DFT results

PbFr2Br2Cl2 [I4/mmm] / r2SCAN+rVV10 / volume: 41.1 A^3/atom